Simulation summary

| Formula | Space group | System | Functional | Remark | Result |
|---|---|---|---|---|---|
| (110) Mg3ScY2 surface | P4/mmm, no. 123 | d_slab = 5.2 Å | DFT-PBEsol | - | surface energy σ 1.0 J/m² |
| AgCuS6 | C2/m, no. 12 | atomically thin sheet, 1-layer | r2SCAN+D3(BJ) | - | mean NN distance 2.119 Å; thickness d from the bottommost to the topmost atom 5.473 Å; lattice parameter a 3.577 Å; lattice parameter b 6.718 Å |
| (100) GaNi7P2 surface | I4/mmm, no. 139 | d_slab = 5.4 Å | hybrid DFT (HSE06) | - | calculated VBM–CBM gap 0.0 eV |
| AlFe8Ti3 | R3m, no. 160 | neutral titanium vacancy (VTi) (next to 12 Fe and 4 Ti), 36-atom host supercell, chemical potentials taken from the elemental phases | SevenNet-l3i5 (machine-learned potential) | - | E_f 3.2 eV |
| Pd2AgCu3 | P4/mmm | - | DFT-PBEsol | - | average volume per atom 13 Å³ per atom |
| Mg6RhAg | I4/mmm | neutral Rh vacancy, 72-atom cell, from the pure elements | DFT-PBEsol | - | E_f 1.3 eV |
| Co2HfSi2 | I4/mmm | Ir substituting for Hf, 1 in 5 | hybrid DFT (HSE06) | doubtful: it includes the strain energy of another functional's geometry | substitution energy E_sub 3.6 eV |
| SrRuSi2 | P21/m | - | hybrid DFT (HSE06) | - | calculated VBM–CBM gap 0.0 eV |